Within r²SCAN, Ca3Au2As (P-3m1) is found to have a main component V_zz of the EFG tensor at Au of -1.36 ×10²¹ V/m², an EFG asymmetry (Au) of 0.00, an Au quadrupolar coupling constant C_Q (absolute value) of 18.0 MHz and a position of the highest-frequency peak in the gold NQR spectrum of 9.01 MHz.
Within r²SCAN, Re₆IrPd (No. 187) is found to have a main component V_zz of the EFG tensor at Ir of -6.19 ×10²¹ V/m², an EFG asymmetry (Ir) of 0.00, an Ir quadrupolar coupling constant C_Q (absolute value) of 122 MHz and a position of the highest-frequency peak in the iridium NQR spectrum of 61.1 MHz.
Ba₂AuSi₃ (No. 69) was studied in r²SCAN, where its main component V_zz of the EFG tensor at Au equals 47.3 ×10²¹ V/m², its EFG asymmetry (Au) equals 0.06, its Au quadrupolar coupling constant C_Q (absolute value) equals 625 MHz and its position of the highest-frequency peak in the gold NQR spectrum equals 313 MHz.
PbAlIrO₆ (No. 163) was studied in r²SCAN, where its main component V_zz of the EFG tensor at Ir equals 12.2 ×10²¹ V/m², its EFG asymmetry (Ir) equals 0.00, its Ir quadrupolar coupling constant C_Q (absolute value) equals 240 MHz and its position of the highest-frequency peak in the iridium NQR spectrum equals 120 MHz.
YAgAu₂Ga₂ (No. 164) was studied in r²SCAN, where its main component V_zz of the EFG tensor at Au equals 16.1 ×10²¹ V/m², its EFG asymmetry (Au) equals 0.00, its Au quadrupolar coupling constant C_Q (absolute value) equals 212 MHz and its position of the highest-frequency peak in the gold NQR spectrum equals 106 MHz.
Nb₂AuN (No. 63) was studied in r²SCAN, where its main component V_zz of the EFG tensor at Au equals 24.1 ×10²¹ V/m², its EFG asymmetry (Au) equals 0.34, its Au quadrupolar coupling constant C_Q (absolute value) equals 318 MHz and its position of the highest-frequency peak in the gold NQR spectrum equals 162 MHz.
Sr3PtGa3Ge2 (P-62m) was studied in r²SCAN, where its main component V_zz of the EFG tensor at Pt equals -6.84 ×10²¹ V/m² and its EFG asymmetry (Pt) equals 0.00.
La8Rh3Ir2 (C2/m) was studied in r²SCAN, where its main component V_zz of the EFG tensor at Ir equals -4.16 ×10²¹ V/m², its EFG asymmetry (Ir) equals 0.78, its Ir quadrupolar coupling constant C_Q (absolute value) equals 82.0 MHz and its position of the highest-frequency peak in the iridium NQR spectrum equals 45.0 MHz.
Within r2SCAN+rVV10, Tl₂Pb₃HgCl₈ (No. 160) is found to have a main component V_zz of the EFG tensor at Hg of -5.29 ×10²¹ V/m², an EFG asymmetry (Hg) of 0.00, a Hg quadrupolar coupling constant C_Q (absolute value) of 49.5 MHz and a position of the highest-frequency peak in the mercury NQR spectrum of 24.7 MHz.
Within r²SCAN, CaRuIrAs₂ (No. 119) is found to have a main component V_zz of the EFG tensor at Ru of 0.80 ×10²¹ V/m².
Ba₄RhAu (No. 14) was studied in r²SCAN, where its main component V_zz of the EFG tensor at Au equals 11.9 ×10²¹ V/m², its EFG asymmetry (Au) equals 0.87, its Au quadrupolar coupling constant C_Q (absolute value) equals 157 MHz and its position of the highest-frequency peak in the gold NQR spectrum equals 87.8 MHz.
RhIr₂Te₆ (No. 12) was studied in r²SCAN, where its main component V_zz of the EFG tensor at Ir equals -10.4 ×10²¹ V/m², its EFG asymmetry (Ir) equals 0.67, its Ir quadrupolar coupling constant C_Q (absolute value) equals 205 MHz and its position of the highest-frequency peak in the iridium NQR spectrum equals 110 MHz.